[DFT-r2SCAN] Ca5Cu2Rh2O12 (space group P1): elastic stiffness constant C24 = -0.7 GPa, elastic stiffness constant C25 = -1.6 GPa, elastic stiffness constant C26 = 3.9 GPa, elastic stiffness constant C34 = -2.9 GPa, elastic stiffness constant C35 = 3.7 GPa, elastic stiffness constant C36 = 15.1 GPa
[r2SCAN+rVV10] BaPaTaS6 (space group P-31c): hole effective mass m_h* in the (001) plane = 1.4 m₀, m*_h,∥c = 1.9 m₀
[r2SCAN+U] BaMoF6 (space group P-1): m_e* (DOS) = 5.7 m₀, effective density of states in the conduction band at 300 K = 3.5e+20 cm⁻³, energy offset of the next same-spin conduction band = 3.25 eV, exchange splitting between the conduction band minima of the two spin channels = 1.07 eV, m_h* = 23 m₀, DOS effective mass m*_DOS (holes) = 17 m₀
[DFT-r2SCAN] sodium silver rhodium fluoride NaAg2RhF8 (space group P-1, No. 2): volume = 14.6 Å3/atom